First-principles data

Formula; Symmetry; Method; ΔE_f [eV atom⁻¹]
CdHg4Se2Te3; I-4m2; PBEsol; -0.20